First-principles data

HSE06 gives Ti2Ga (P-62m) a theoretical band-gap energy of 0.00 eV.

HSE03 predicts that La6MnZnN2 (I4/mmm) has a theoretical band-gap energy of 0.00 eV.